Task: estimate the r2SCAN+rVV10 result for ordered NaIn$_{0.5}$Al$_{0.5}$Se$_{2}$ in I$\bar{4}$.
Answer: calculated density 3.81 g cm⁻³, decomposition energy ΔE$_{d}$ (compound minus competing phases) 21 meV atom⁻¹ and cohesive energy E$_{c}$ 3.52 eV per atom

Task: estimate the r²SCAN result for Ba2LaAl2NbO9 in P-3m1.
Answer: magnetic moment per atom 0.00 Bohr magnetons per atom